Ba2Pd3Ag14 [#166]; DFT-r2SCAN; net magnetic moment μ 0.00 μB per atom
Ga2Mo6N9 [#189]; DFT-r2SCAN; net magnetic moment μ 0.00 μB per atom
Lu2O3 [Ia-3]; DFT-r2SCAN; net magnetic moment μ 0.00 μB per atom
Ba5PS3 [#10]; r2SCAN+rVV10 (remark: the magnetic order is undecided); net magnetic moment μ 0.10 μB per atom